DFT results

Within B3LYP, Rh$_{16}$(BO$_3$)$_{15}$(NO$_3$) (R3, #146) is found to have a magnetic moment per atom of 0.00 μ_B/atom.

La$_6$Sn$_2$C (Fm$\bar{3}$m, #225) was studied in DFT-r2SCAN, where its magnetic moment per atom equals 0.00 μ_B/atom.

CsYSc4Zr2N8 (P63/mmc) was studied in DFT-r2SCAN, where its magnetic moment per atom equals 0.00 μ_B/atom.

CsHf$_2$As$_3$ (P$\bar{3}$m1, #164) was studied in r2SCAN+rVV10, where its magnetic moment per atom equals 0.00 μ_B/atom.